Computed values

## PtAl$_{4}$Si in #123
hybrid DFT (HSE06) results
atomic volume: 17.4 A^3/atom

## CdBe$_{7}$S$_{5}$Se$_{3}$ in #156, +1% biaxial strain in the (0001) plane
DFT (r2SCAN) results
atomic volume: 16.9 A^3/atom

## Ti$_{3}$Ir$_{2}$CuGa$_{2}$Al in #38
optB88-vdW results
atomic volume: 15.0 A^3/atom

## CsH$_{2}$I in #59, +2.4% biaxial strain in the (001) plane
DFT-PBEsol results
atomic volume: 30.7 A^3/atom

## Y$_{2}$Ni$_{2}$In in #71
hybrid DFT (HSE06) results
atomic volume: 19.9 A^3/atom

## stannite CuMn$_{2}$InSe$_{4}$
DFT-PBEsol results
atomic volume: 23.5 A^3/atom

## MnFe$_{2}$Co in #139
DFT-PBEsol results
remark: doubtful
atomic volume: 10.5 A^3/atom

## PbSi$_{3}$CGe$_{3}$ in #38, +2.25% biaxial strain in the (010) plane
DFT (LDA) results
atomic volume: 19.0 A^3/atom

## Zr3PtRh2Zn3 in P-62m
DFT (LDA) results
atomic volume: 16.1 A^3/atom

## ZrSnPtSe$_{6}$ in #8
optPBE-vdW results
atomic volume: 25.6 A^3/atom

## Ag$_{2}$AlBS$_{4}$ in #82, -1.5% biaxial strain in the (001) plane
optB88-vdW results
atomic volume: 19.1 A^3/atom

## stannite Cu$_{2}$HgSiTe$_{4}$ in #121
DFT-PBEsol results
atomic volume: 27.3 A^3/atom